Calculated properties

PBE+D3(BJ) predicts that a 2D form of ordered PtSSe0.5Te0.5 [P3m1] (3 ML) (remark: doubtful) has a work function of 5.75 eV.

r²SCAN gives the (11-20) surface of RuNi [R-3m] (thickness t = 6.5 Å) a work function of 4.62 eV.

LDA predicts that the (11-20) surface of Si2CGe [R3m] (thickness t = 6.9 Å) has a work function of 4.61 eV.

r²SCAN predicts that the (110) surface of TiRuNiAl [P4mm] (thickness t = 10.7 Å) has a work function of 4.56 eV.

GGA-PBEsol gives a (111) film of Fe3Ni (about 8 Å thick, with Mo for the outermost Fe) a work function of 5.27 eV.

In experiments on Pb (Fm-3m), the work function is 4.14 eV (photoelectric). GGA-PBEsol gives the (0001) surface of hcp Pb [P63/mmc] (thickness t = 14.9 Å) a work function of 3.83 eV.

PW91 predicts that the (100) surface of RuPb2 [P42/mnm] (thickness t = 13.5 Å) has a work function of 3.92 eV.

r²SCAN predicts that a thin (001)-oriented layer of Ag (ca. 10 Å thick, outermost silver exchanged for titanium) (remark: doubtful) has a work function of 3.89 eV.

r²SCAN gives the (010) surface of IrGe [Pnma] (thickness t = 5.3 Å) a work function of 4.90 eV.

GGA-PBE gives the (010) surface of ordered In0.5Ga0.5N [R-3m] (thickness t = 7.9 Å) a work function of 4.51 eV.

LDA predicts that the (100) surface of FeB-type HfSi (thickness t = 6.8 Å) has a work function of 2.76 eV.

When SiC (4H, P63mc) is measured, the work function is 4.5 eV. PBE+D3(BJ) predicts that the (10-10) surface of SiC [P63/mmc] (thickness t = 7.5 Å) has a work function of 6.03 eV.